1. InTe₅ (#2): r²SCAN magnetic moment 0.00 μB per atom
2. IrSbTe (#198): HSE06 κ_ph at 300 K along the most thermally conductive direction, from the BTE at the HSE06 level 22.44 W/m·K
3. CrAg₂Cl₆(101) (#2): r2SCAN+rVV10 surface energy 0.26 J m⁻²
4. SnAg₄Se₄(110) (#63): r2SCAN+rVV10 ionization potential (IP) 5.40 eV
5. lead metastannate(0001) (#148): r2SCAN+rVV10 ionization potential (IP) 5.70 eV
6. ScNa₂RbCl₆ (#5): r2SCAN+rVV10 E_f -2.33 eV/atom
7. InNaCl₃ (#146): HSE06 computed smallest valence-to-conduction band separation at the same k-point 3.57 eV, computed E_gap with SO coupling 3.43 eV
8. Cd3TeS2 (Cc): r²SCAN B_0 52 GPa